First-principles data

NbTa₅N₆ in I4/mmm / DFT-r2SCAN / ΔEf -0.82 eV per atom